First-principles data

C9H10BrIO (P-1) | r2SCAN+rVV10 | V<sub>zz</sub>(O) -17.0 ×10²¹ V/m² | asymmetry parameter η of the O EFG tensor 0.80 | size of the O NMR quadrupolar coupling C<sub>Q</sub> 10.5 MHz | highest zero-field quadrupole resonance frequency of the O nuclei 2.87 MHz | V<sub>zz</sub>(I) -137 ×10²¹ V/m² | asymmetry parameter η of the I EFG tensor 0.63
Mg5Zn (P4/mmm) | r2SCAN | bare conduction-electron plasma energy E<sub>p</sub> 8.13 eV | minimum Drude plasma frequency over polarization directions 8.06 eV | lowest plasmon frequency 11.13 eV | Q<sub>LSP</sub> (−ε′/ε″) at 633 nm 3.6 | solar absorptance α<sub>s</sub> (opaque) 10 % | fraction of daylight transmitted by a 10-nm-thick film 23 %